Calculated properties

1. WN (P6<sub>3</sub>mc): DFT (r2SCAN) density of states N(E) averaged over approximately E<sub>F</sub> ± 0.2 eV 0.677 states/eV per atom, mean carrier speed at the Fermi energy 3.710 10⁵ m/s
2. TiSi2 (Fm-3m): DFT (r2SCAN) density of states N(E) averaged over approximately E<sub>F</sub> ± 0.2 eV 0.696 states/eV per atom, mean carrier speed at the Fermi energy 5.192 10⁵ m/s, electron spin polarization in an energy window around E<sub>F</sub> 29.45 %, largest atomic spin magnetic moment 0.522 Bohr magnetons
3. NbW2Mo (Pm), at 6 GPa: SCAN density of states N(E) averaged over approximately E<sub>F</sub> ± 0.2 eV 0.397 states/eV per atom, mean carrier speed at the Fermi energy 8.094 10⁵ m/s
4. TiNiSi<sub>4</sub> (R-3m), under uniaxial strain of +0.5% in the [11-20] direction: DFT (PBEsol) density of states N(E) averaged over approximately E<sub>F</sub> ± 0.2 eV 0.343 states/eV per atom, total energy per atom referenced to zero strain 0.184 meV/atom, uniaxial tensile stress (negative in compression) 0.778 GPa
5. Mn<sub>2</sub>NiCu (R3m), +2.4% shear, axes [0001] and [11-20]: DFT (PBEsol) density of states N(E) averaged over approximately E<sub>F</sub> ± 0.2 eV 1.231 states/eV per atom, mean carrier speed at the Fermi energy 2.432 10⁵ m/s, total energy per atom referenced to zero strain 1.568 meV/atom, shearing stress 1.968 GPa
6. Co<sub>4</sub>Al<sub>3</sub>Fe (P4/mmm): rev-vdW-DF2 density of states N(E) averaged over approximately E<sub>F</sub> ± 0.2 eV 0.398 states/eV per atom, electron spin polarization in an energy window around E<sub>F</sub> 48.44 %, largest atomic spin magnetic moment 2.774 Bohr magnetons
7. TaVMoC<sub>3</sub> (P3m1): DFT (PBEsol) density of states N(E) averaged over approximately E<sub>F</sub> ± 0.2 eV 0.535 states/eV per atom
8. InAuCu (Imma): DFT (LDA) density of states N(E) averaged over approximately E<sub>F</sub> ± 0.2 eV 0.367 states/eV per atom
9. Zn<sub>4</sub>VN<sub>4</sub> (P-43m): DFT (PBEsol) density of states N(E) averaged over approximately E<sub>F</sub> ± 0.2 eV 0.371 states/eV per atom, electron spin polarization in an energy window around E<sub>F</sub> 69.55 %, largest atomic spin magnetic moment 0.845 Bohr magnetons
10. ordered W<sub>0.25</sub>Mo<sub>0.75</sub> (P2/m): SCAN density of states N(E) averaged over approximately E<sub>F</sub> ± 0.2 eV 0.508 states/eV per atom, mean carrier speed at the Fermi energy 7.863 10⁵ m/s
11. Ca<sub>2</sub>AuAlO<sub>4</sub> (P4/mmm): DFT (LDA) density of states N(E) averaged over approximately E<sub>F</sub> ± 0.2 eV 0.194 states/eV per atom
12. V6GaSn (Pm-3), spins ferromagnetic: DFT (PBEsol) density of states N(E) averaged over approximately E<sub>F</sub> ± 0.2 eV 1.577 states/eV per atom, electron spin polarization in an energy window around E<sub>F</sub> -21.56 %, largest atomic spin magnetic moment 0.199 Bohr magnetons
13. InP (P6<sub>3</sub>/mmc): DFT (PBEsol) density of states N(E) averaged over approximately E<sub>F</sub> ± 0.2 eV 0.372 states/eV per atom, mean carrier speed at the Fermi energy 6.713 10⁵ m/s
14. IrCu (P-6m2): DFT (PBE) density of states N(E) averaged over approximately E<sub>F</sub> ± 0.2 eV 1.248 states/eV per atom, mean carrier speed at the Fermi energy 2.929 10⁵ m/s
15. Ca<sub>3</sub>Zr<sub>3</sub>Sn<sub>2</sub>C<sub>2</sub> (P-4m2), under biaxial strain of +1% in the (100) plane, other dimensions fixed: PW91 density of states N(E) averaged over approximately E<sub>F</sub> ± 0.2 eV 0.529 states/eV per atom
16. cubic antiperovskite MgCNi<sub>3</sub>, under uniaxial strain of -1.6% in the [001] direction: DFT (PBE) density of states N(E) averaged over approximately E<sub>F</sub> ± 0.2 eV 0.873 states/eV per atom, total energy per atom referenced to zero strain 2.411 meV/atom, uniaxial tensile stress (negative in compression) -4.481 GPa